Task: estimate the HSE06 on r2SCAN geometries result for an In atom (with a share of the trapped electrons; neighbours O at 2.16, 2.19, 2.19, 2.25 and 2.55 Å; nearest metal Zn at 2.63 Å; 2.0 Å from the defect) at an O vacancy (charge 0; the missing O was bonded to 1 In, 1 Ga and 2 Zn; nearest metals Zn at 1.8 Å, Ga at 1.9 Å, In at 2.0 Å, Zn at 2.5 Å and Zn at 3.7 Å) in a-InGaZnO4 cooled at a rate of 270 × 10¹² K/s (remark: such values missed their lab check, which had only other elements; a learned potential made the glass).
Answer: C_Q(¹¹⁵In) -197 MHz and EFG asymmetry parameter η 0.86

Q: What does HSE06-D3(BJ)//r2SCAN+rVV10 give for the reaction Ru(CO)3(tmm·H)* + H2 → Ru(CO)2(tmm·H)(H2)* + CO on amorphous SiO2 surface with 4.1 OH groups per nm² after Ru(tmm)(CO)3 reacts with O-H* to form O-Ru(CO)3(tmm·H)* (1.45 nm² surface unit cell) (remark: not checked against measurements; one patch of a glass that a learned potential made; the slab has a lower form)?
A: The reaction energy with the products still adsorbed, referenced to the separated reactants is 0.76 eV, the energy of the separated products relative to the separated reactants is 0.95 eV and the gaseous product desorption energy is 0.19 eV.

Q: What does PBE0-D3(BJ)//ωB97X-D3(BJ) give for the ScO + Br⁺ + 2e⁻ channel in the electron ionization of gas-phase ScOBr (remark: not checked against measurements)?
A: The thermochemical threshold at 0 K is 15.87 eV.

Task: estimate the PBEsol on r2SCAN+rVV10 geometries result for the short-circuited Al/PbTiO3/Al heterostructure (tetragonal P4mm film, all layers (001)-oriented) (17 cation planes thick, ending in PbO, fcc Al strained to fit the film, abrupt single-domain model) (remark: the same calculation in HSE06 missed its lab check; sensitive to the k-mesh; a band edge is near the Fermi level in r2SCAN+rVV10, so carriers may spill into the film).
Answer: electron barrier height for polarization directed away from the interface 0.40 eV, electron Schottky barrier height with polarization pointing toward the interface 0.04 eV, Φ_p (P pointing away from the interface) 1.29 eV and hole Schottky barrier height with polarization pointing toward the interface 1.65 eV

Task: estimate the optB88-vdW//rev-vdW-DF2 result for a cyclo[C(CH2CH3)(SiH3)CHCHCHCH] adsorbate on CsCl-type RuSi(110), Ru/Si-terminated (remark: the same calculation in rev-vdW-DF2 missed its lab check).
Answer: surface binding energy of the adsorbate, E_b (negative if bound) -2.17 eV and energy of formation from CH4(g), SiH4(g) and H2(g) 5.01 eV

Task: estimate the r2SCAN-D4//PBE0-D3(BJ) result for the gas-phase reaction BH2N(CH3)2 → BN(CH3)2 + H2 (remark: not checked against measurements).
Answer: reaction enthalpy at 298 K 317.7 kJ/mol

Q: What does DFT-r2SCAN give for an O atom (bonded to 3 Ga; 2.98 Å from the defect) at interstitial H (charge -1; as a hydroxyl; nearest metals Ga at 2.3 Å, Ga at 2.5 Å, Ga at 2.6 Å, Ga at 2.9 Å and Ga at 3.2 Å) in amorphous Ga2O3 (remark: such values missed their lab check; a learned potential made the glass; metals trap two of the electrons, and in HSE06 such forms are almost never as stable as charge +1; includes a lasting rearrangement of the glass)?
A: The C_Q(¹⁷O) is 6.47 MHz and the EFG asymmetry parameter η is 0.50.

Q: What does DD-PBE0 on r2SCAN geometries give for an isolated Ca atom dissolved in a-SiOₓ of composition x = 1.5 (charge q = +1, E_F − E_VBM = E_g/2, mean of the per-cell minimum-energy sites) (remark: not checked against measurements; the glass is a bond-switching model; the glass settled further in some cells)?
A: The dissolution energy with respect to a free Ca atom is -1.98 eV.

Q: What does RPBE on rescaled r2SCAN geometries give for a free-standing (110) slab, 1.84 nm thick, of copper dialuminide (CuAl2) in I4/mcm (atomic layers: 17, termination: Al on both faces, as-cut spacing to next Al layer: 1.35 Å, adsorbate: ordered F on top face, coverage: 4.9 atoms/nm²)?
A: The electronic density of states D(E_F) per atom of the conducting material is 0.379 states/(eV atom).

Q: What does optB88-vdW//r2SCAN+rVV10 give for the reaction Ti(NMe2)4 → C8H23N4Ti* + H* (by C-H scission; Ti(NMe2)4 = tetrakis(dimethylamido)titanium) on bare Cu(111) surface (0.88 nm² surface unit cell) (remark: r2SCAN+rVV10 missed its lab check on barriers; crowded by its periodic images)?
A: The energy barrier with respect to the adsorbed state is 0.96 eV and the transition-state energy referenced to the reactants at infinite separation is -0.23 eV.

Task: estimate the rev-vdW-DF2 result for Fe-doped 2H-MoS2 monolayer (free-standing) with Fe replacing Mo and a neighbouring adsorbed H atom (remark: such values missed their lab check).
Answer: charge-state transition level (0/-) referenced to the VBM 1.43 eV, charge-state transition level (0/-) under the CBM 0.30 eV, charge-state transition energy E(0/-1) on the absolute vacuum scale -4.73 eV, charge-state transition level (-/2-) referenced to the VBM 3.11 eV, charge-state transition level (-/2-) under the CBM -1.39 eV and charge-state transition energy E(-1/-2) on the absolute vacuum scale -3.05 eV

Q: What does optB88-vdW//r2SCAN+rVV10 give for the reaction O-H* + Ru(EtCp)2 → O-Ru(EtCp)* + EtCpH (Ru(EtCp)2 = bis(ethylcyclopentadienyl)ruthenium) at a full inhibitor layer of (dimethylamino)trimethylsilane (bound by SiMe3(NMe2) + H* → SiC3H9* + C2H7N; 3.4 per nm²), less one molecule per cell, on dimerized Si(100)-(2×1) slab bearing one OH per dimer along one side of the row and one H per dimer along the other (1.18 nm² surface unit cell) (remark: not checked against measurements)?
A: The reaction energy with the products still adsorbed, referenced to the separated reactants is 0.97 eV.

Task: estimate the scalar-relativistic LDA result for an isolated Ru⁰–Au⁰ atom pair (head-on approach along the lowest potential curve found, at the stated c.m. energy) (remark: not checked against measurements).
Answer: minimum interatomic separation R_min in a collision at 1 eV 1.882 Å, minimum interatomic separation R_min in a collision at 3 eV 1.808 Å, minimum interatomic separation R_min in a collision at 10 eV 1.653 Å, minimum interatomic separation R_min in a collision at 30 eV 1.453 Å, minimum interatomic separation R_min in a collision at 100 eV 1.200 Å and minimum interatomic separation R_min in a collision at 300 eV 0.969 Å

Task: estimate the RPBE on r2SCAN+rVV10 geometries result for one Fe atom on a perfect, vacancy-free 1T-PtSe2 ML sheet (freestanding) (remark: the same calculation in r2SCAN+rVV10 missed its lab check).
Answer: adsorption energy at the most stable site, relative to the isolated atom (positive = bound) 2.41 eV

Q: What does r2SCAN+rVV10 give for atomic O adsorbed on bare anatase TiO2(001) (at an adsorbate coverage of 0.78 per square nanometre) (remark: the real surface's reconstruction is left out; a bond of the surface opens)?
A: The shortest O-Ti bond length between adsorbate and surface is 1.82 Å and the shortest bond length between adsorbate O and surface O is 1.38 Å.

Task: estimate the DFT-PBEsol result for H solute atom at a CSL interface of Rh(111) and Ti(0001) (areal solute density 1/1.00 nm⁻², commensurate 16:13 surface cells, θ = 13.9°, ε(Ti) = 1.6%, 1.6%) (remark: the same calculation in r2SCAN missed its lab check; an idealized interface, with no sites tried inside the Ti; the conductor would break within itself first).
Answer: change in ideal work of separation per segregant atom, Rice-Wang thermodynamic model, segregant on the Rh fracture surface (negative if embrittling) 0.07 eV

Task: estimate the transition-state theory on r2SCAN+rVV10 result for tetrakis(dimethylamido)hafnium adsorbed on a full inhibitor layer of hexafluoroacetylacetone (enol) (bound by Hhfac → C5HO2F6* + ½ H2; 2.0 per nm²), less one molecule per cell, on bare W(110) surface (1.48 nm² surface unit cell) (remark: not checked against measurements; with estimated vibrations).
Answer: molecular desorption activation energy from the local Arrhenius slope at 250 °C 1.52 eV, base-10 logarithm of the Arrhenius A factor for non-dissociative desorption in s⁻¹ at 250 °C 23.7, log10(k_des/s⁻¹) for molecular desorption at 150 °C 5.6, log10(k_des/s⁻¹) for molecular desorption at 250 °C 9.0 and log10(k_des/s⁻¹) for molecular desorption at 350 °C 11.4

Task: estimate the DFT-PBEsol result for aluminum arsenide (AlAs) in F-43m (pure shear stress on the (111) plane in the [11-2] direction).
Answer: true shear stress τ at γ = 21% 4.23 GPa, true shear stress τ at γ = 24.5% 4.53 GPa, true shear stress τ at γ = 28% 4.71 GPa, true shear stress τ at γ = 31.5% 4.74 GPa, true shear stress τ at γ = 35% 4.72 GPa and true shear stress τ at γ = 38.5% 4.57 GPa

Task: estimate the harmonic transition-state theory on rev-vdW-DF2 result for the reaction AlH2(Cp)* → AlH(Cp)* + H* on Al/Ir-terminated IrAl(110) (remark: this method missed its lab check on barriers; the saddle has no imaginary mode on a rigid slab).
Answer: log₁₀(k_−1/s⁻¹), reverse step, per site with θ = 1 for each reacting adsorbate, T = 300 °C 10.7 and log10 of the reactive sticking coefficient at 300 °C 0.0

Q: What does optB88-vdW//rev-vdW-DF2 give for a self-adatom on Rh(211) precovered with 23.4 Si atoms nm⁻² (1.07 nm² surface supercell) (remark: the same calculation in rev-vdW-DF2 missed its lab check on clean surfaces; the surface itself rearranges; the layer rearranges into a lower form than its reference; an adsorbed state may be short-lived; the layer has a lower arrangement that the search missed)?
A: The E_f vs. bulk Rh is -1.33 eV and the ΔΔE_ads vs. clean surface (positive = weaker binding) is -1.71 eV.

Q: What does r2SCAN on HSE06 geometries give for Cl_O–Va_O in m-zirconium dioxide (charge -2, spin 1/2, on the O site with 4 Zr at a mean 2.21 Å and the O site with 3 Zr at a mean 2.09 Å, about C1 symmetry, nucleus: O with 4 Zr at 2.14 to 2.30 Å, 2.3 Å from the atom with the most spin) (remark: the sign means little, as η is near 1)?
A: The eQV_zz/h at the ¹⁷O nucleus is 0.55 MHz.

Task: estimate the DFT-PBEsol result for anatase TiO2 with 1 Pb for Ti and 1 O vacancy in 12 formula units (lowest arrangement found, stress-free, space group P1, the ideal anatase cell's axes a ≤ b) (remark: the same calculation in PBEsol on the r2SCAN+rVV10 structure missed its lab check; the anatase cell is partly reconstructed).
Answer: optical dielectric constant along the a axis 6.28, ε_∞ (E ∥ b) 6.51 and clamped-ion dielectric constant in the c direction 5.88

Task: estimate the r2SCAN ΔSCF on r2SCAN+rVV10 geometries result for an O atom (in Cl4MoO; bonded to Mo) of reacted MoOCl4 (split into Cl3MoO (on O) and Cl (on Hf)) on a-HfO2 (6.7 OH/nm²) (surface concentration Γ = 0.84 nm⁻²) (remark: its lab check passed, but had no case like this; one small patch, and a learned potential made the glass; other products may be lower; less sure, as electrons probably drifted into a level that the hole pulls down).
Answer: oxygen 1s ionisation energy referred to the adsorbate-free surface's vacuum level after calibration against a single measured line 536.14 eV, XPS chemical shift of O 1s from the substrate component 1.79 eV and final-state relaxation term in BE(O 1s) − BE(substrate O 1s) -0.34 eV

Task: estimate the rev-vdW-DF2 result for Al(CH3CH(CH2)CH3) adsorbed on Al/Sc-terminated Al3Sc(111) precovered with 13.8 Al per nm² (1.16 nm² cell) (remark: this method missed its lab check on clean surfaces).
Answer: E_form (ref. Al(s), CH4(g), H2(g)) 2.10 eV and ΔΔE_ads vs. clean surface (positive = weaker binding) 0.28 eV